At the hybrid DFT (HSE06) level, La2SnO5 (Pnma, no. 62) shows a theoretical VBM–CBM gap of 4.4 eV.
At the hybrid DFT (HSE06) level, FrEuZnTe3 (Cmcm) shows a theoretical VBM–CBM gap of 0.0 eV.
According to hybrid DFT (HSE06), MgHgF6 (R-3, no. 148) has a theoretical VBM–CBM gap of 2.4 eV.
At the hybrid DFT (HSE06) level, Cs2NaFe(CN)6 (P21/c) shows a theoretical VBM–CBM gap of 3.1 eV.
At the hybrid DFT (HSE06) level, CuCNH2S2 (P212121, no. 19) shows a theoretical VBM–CBM gap of 2.7 eV.
According to hybrid DFT (HSE06), C10H2F4 (P21/c, no. 14) has a theoretical VBM–CBM gap of 3.7 eV.
At the hybrid DFT (HSE06) level, FrRbNaSb (P-3m1, no. 164) shows a theoretical VBM–CBM gap of 0.8 eV.
According to r2SCAN+U, NiPd2O2(SeO4) (C2/c, no. 15) has a theoretical VBM–CBM gap of 0.4 eV.
At the hybrid DFT (HSE06) level, Cu2CoSnSe4 (I-42m, no. 121) shows a theoretical VBM–CBM gap of 1.0 eV.
At the DFT (r2SCAN) level, BaSr5 (P-62m, no. 189) shows a theoretical VBM–CBM gap of 0.0 eV.
According to hybrid DFT (HSE06), elpasolite Cs2KGaF6 has a theoretical VBM–CBM gap of 8.7 eV.
According to hybrid DFT (HSE06), Li3GdI2Br4 (C2) has a theoretical VBM–CBM gap of 4.0 eV.
According to hybrid DFT (HSE06), Rb2ZnTe2 (Ibam, no. 72) has a theoretical VBM–CBM gap of 3.0 eV.
At the r2SCAN+rVV10 level, C28H29ClCuN3O4 (P1, no. 1) shows a theoretical VBM–CBM gap of 2.4 eV.
According to DFT (r2SCAN), ScMgGe (P-62m, no. 189) has a theoretical VBM–CBM gap of 0.0 eV.
According to hybrid DFT (HSE06), Ca2TiIrO6 (P21/c) has a theoretical VBM–CBM gap of 1.0 eV.
According to hybrid DFT (HSE06), Sr6PN2F3 (C2/m, no. 12) has a theoretical VBM–CBM gap of 2.0 eV.
According to hybrid DFT (HSE06), ZrRu4Sn3 (I4/mmm) has a theoretical VBM–CBM gap of 0.0 eV.
According to hybrid DFT (HSE06), Rb2HgTe (Fm-3m, no. 225) has a theoretical VBM–CBM gap of 2.6 eV.
At the DFT (r2SCAN) level, Cs2CeGe3O9 (P63/m, no. 176) shows a theoretical VBM–CBM gap of 2.6 eV.
According to hybrid DFT (HSE06), Cs2PtAs (Amm2) has a theoretical VBM–CBM gap of 0.0 eV.
At the hybrid DFT (HSE06) level, Rb2Ag2PuS4 (C2/m) shows a theoretical VBM–CBM gap of 1.2 eV.
According to hybrid DFT (HSE06), CsYZnTe3 (Cmcm, no. 63) has a theoretical VBM–CBM gap of 2.1 eV.
According to hybrid DFT (HSE06), C14H11LiO4 (P-1, no. 2) has a theoretical VBM–CBM gap of 4.4 eV.